{"formula": "amorphous mixed oxide of indium, gallium and zinc in the atomic proportions 3:1:1", "case": "O atom (bonded to 1 In, 2 Ga and 1 Zn; 3.72 Å from the defect) at interstitial H (charge +1; as a hydroxyl; nearest metals Zn at 2.3 Å, Zn at 2.5 Å, In at 2.6 Å, In at 2.8 Å and In at 2.8 Å)", "xc": "HSE06 on r2SCAN geometries", "remark": "such values missed their lab check; a learned potential made the glass; includes a lasting rearrangement of the glass", "quadrupole coupling C_Q of ¹⁷O [MHz]": 3.19}
{"formula": "a-InGaZnO4 (cooling rate 3 K/ps)", "case": "O atom (bonded to 1 In, 1 Ga and 1 Zn; 2.12 Å from the defect) at an O vacancy (charge +2; the missing O was bonded to 1 Ga and 2 Zn; nearest metals Zn at 2.1 Å, Ga at 2.1 Å, Zn at 2.9 Å, In at 2.9 Å and Ga at 3.1 Å)", "xc": "HSE06 on r2SCAN geometries", "remark": "such values missed their lab check; a learned potential made the glass; includes a lasting rearrangement of the glass", "quadrupole coupling C_Q of ¹⁷O [MHz]": 4.44}